r²SCAN+rVV10 run on β-phase Si3N4(0001) with surface group densities of 6.0 nm⁻² (NH2) and 6.0 nm⁻² (NH), reaction Hf-N-H* + WF6 → Hf-N-WF5* + HF (next cycle's ligand exchange; following N-H* + HfCl4 → N-HfCl3* + HCl and then N-HfCl3* + NH3 → N-HfCl2(NH2)* + HCl and then N-HfCl2(NH2)* + NH3 → N-HfCl(NH2)2* + HCl and then N-HfCl(NH2)2* + NH3 → N-Hf(NH2)3* + HCl; the grafted Hf is bonded to one N and two NH2 of the surface), cell cross-section 1.50 nm² parallel to the surface (remark: not checked against measurements) finished: binding energy before reaction (negative if bound) = -1.86 eV
ωB97M-V//ωB97X-D3(BJ) run on gas-phase dissociative ionization e⁻ + SiCl4(NHMe2) → SiCl4⁺ + HNMe2 + 2 e⁻ (remark: not checked against measurements) finished: thermochemical reaction threshold ΔE(0 K) = 11.56 eV
r²SCAN ΔSCF on r²SCAN+rVV10 geometries run on surface-hydroxylated m-ZrO2(-111) (4.5 OH_br/nm²), O atom (in ClMoO2; bonded to Mo, and to Zr of the surface; one of 2 alike) of the adsorbed product of the step O-H* + MoO2Cl2 → O-MoO2Cl* + HCl, coverage = 0.75/nm2 (remark: not checked against measurements; the product may have lower forms) finished: O 1s core-level shift (CLS) from the line of O bound to Mo in gas-phase MoO2Cl2 = -2.92 eV, initial-state contribution to the O 1s core-level shift relative to O bonded to Mo in gas-phase MoO2Cl2 = -1.39 eV, final-state relaxation contribution to the O 1s chemical shift from oxygen bonded to molybdenum in the free MoO2Cl2 molecule = -1.53 eV
r²SCAN ΔSCF on r²SCAN+rVV10 geometries run on hydroxylated α-Al2O3(0001), with 15.3 bridging OH per nm², Ta atom (bonded to 5 Cl, and to O of the surface) of intact adsorbed TaCl5, coverage 0.73 per nm² (remark: not checked against measurements; a bond of the surface opens; less sure for a transition metal in a compound) finished: ΔBE_initial(Ta 4f7/2) vs. Ta bonded to 5 Cl in TaCl5(g) = -1.40 eV
ωB97M-V//r²SCAN+rVV10 run on GaF3(01-12) slab at its fivefold-coordinated site, reaction Ga* + 3 F* + 3 HI(g) → Ga vacancy + GaI3(g) + 3 HF(g) at a top Ga atom (originally bonded to 5 F), simulation cell with a 2.01 nm² cross-section parallel to the surface (remark: r2SCAN+rVV10 missed its lab check on which materials etch) finished: net reaction energy per atom removed = 2.83 eV
optB88-vdW//r²SCAN+rVV10 run on bare TiN(100), reaction Ru(EtCp)(dmpd) → Ru(dmpd)* + EtCp* (Ru(EtCp)(dmpd) = (2,4-dimethylpentadienyl)(ethylcyclopentadienyl)ruthenium), 1.16 nm² cell (remark: not checked against measurements) finished: ΔE_rxn (separated reactants → adsorbed products) = -0.93 eV
HSE06 at r²SCAN's lattice run on GaAs (gallium monoarsenide), P_Ga defect, charge +1, Td symmetry, local vibrational mode: the only one, 3-fold degenerate (remark: the cell may be too small; may lie within the host's longitudinal optical band) finished: harmonic vibrational frequency (64-site supercell, single k-point) = 319 cm-1
r²SCAN-D4//ωB97X-D3(BJ) run on addition reaction MoO2I2 + HI → MoO(OH)I3 in the gas phase (remark: not checked against measurements; part of the path wasn't followed, so the barrier may be higher) finished: enthalpy of activation at 298 K (singlet pathway, from separated reactants) = 41.1 kJ/mol
r²SCAN+rVV10 with HSE06 band edges run on 2H-tungsten(IV) sulfide [P63/mmc], Ca_W defect, at the chemical-potential limit giving the lowest formation energy, Δμ(Ca) = -4.95 eV, Δμ(W) = -2.74 eV (elemental references) (remark: not checked against measurements) finished: charge-state 0 formation energy (EF at the VB maximum) = 4.79 eV, charge-state -1 formation energy (EF at the VB maximum) = 5.07 eV, charge-state -2 formation energy (EF at the VB maximum) = 5.90 eV, formation energy with the Fermi level at midgap = 4.28 eV
PBEsol + non-self-consistent spin-orbit coupling on rescaled r²SCAN geometries run on Mo3Al [Pm-3n], self-supporting film (orientation (100), thickness 0.68 nm), 5-layer slab, Al/Mo-terminated on both sides, transport along the lower-conductivity in-plane <100> direction at 300 K (remark: not checked against measurements; functionals differ widely on its moments) finished: ballistic conductance per unit width = 5.48 G₀/nm, ballistic conductance per unit cross-sectional area = 0.628 ×10¹⁵ S/m², per-area ballistic conductance ratio (G/A)/(G/A)_bulk = 1.13, σ/σ_bulk (same constant τ) = 0.862
LAK run on NbPS [Immm], r2SCAN structure, axes a < b < c finished: Sharvin conductance per unit area through the (001) plane = 0.174 ×10¹⁵ S/m², Sharvin conductance per unit area through the (100) plane = 0.363 ×10¹⁵ S/m², Sharvin conductance per unit area through the (010) plane = 0.327 ×10¹⁵ S/m², Sharvin conductance per unit area through the (110) plane = 0.374 ×10¹⁵ S/m², Sharvin conductance per unit area through the (101) plane = 0.356 ×10¹⁵ S/m², Sharvin conductance per unit area through the (011) plane = 0.324 ×10¹⁵ S/m²
transition-state theory on HSE06-D3(BJ)//r²SCAN+rVV10 run on Cu2O(100) with 5.6 bridging OH per nm² (a model of copper's native oxide), HfCl4 adsorbed on a full inhibitor layer of bis(dimethylamino)dimethylsilane (bound by SiMe2(NMe2)2 + H* → SiC4H12N* + C2H7N; 1.4 per nm²), less one molecule per cell,, 1.43 nm² cell, gas at 10 Pa (remark: not checked against measurements; with estimated vibrations) finished: log10(equilibrium coverage) of the molecularly adsorbed species at 250 °C, as a fraction of sites and with reactions neglected = 0.0
HSE06 (partly with r²SCAN force constants) + T-matrix and Boltzmann transport run on 4H-carborundum, Rh_C defect, defects of charge +1 on quasi-cubic C sites of the 4H lattice, mean over crystal directions, ignoring scattering by free carriers (remark: the same calculation in r2SCAN missed its lab check on dopants that give free carriers; the defect's scattering is probably a little low; from a small supercell, whose images affect the defect strongly) finished: lattice thermal conductivity at 300 K for a defect concentration of 1 × 10¹⁷ cm⁻³ = 465 W/(m·K), lattice thermal conductivity (LTC) with 1 × 10^18 defects/cm^3 at T = 300 K = 430 W/(m·K), 300 K lattice thermal conductivity at a defect density of 1E19 cm-3 = 317 W/(m·K), lattice thermal conductivity κL (300 K, 1e20 defects/cm³) = 144 W/(m·K)
ωB97M-V//ωB97X-D3(BJ) run on gas-phase dissociative electron attachment e⁻ + ZnMe(OCH2CF3) → Zn(OCH2CF3) + CH3⁻ (remark: not checked against measurements) finished: thermochemical reaction threshold ΔE(0 K) = 3.22 eV
ωB97M-V/SMD//B3LYP-D4 with 12 explicit outer waters plus a DLPNO-CCSD(T) correction found without them run on the aqueous equilibrium C7H7N2⁺ ⇌ C7H6N2 + H⁺, ligand, in any protonation state: benzimidazole (remark: the method's mean absolute error on like measurements is 1.0 log units) finished: negative base-10 logarithm of the acid dissociation constant at 25 °C = 4.6
ωB97M-V//ωB97X-D3(BJ) run on the gas-phase dissociative electron attachment e⁻ + MoO2Cl2(OH2) → MoOCl2(OH2) + O⁻ (remark: not checked against measurements) finished: thermochemical reaction threshold ΔE(0 K) = 3.84 eV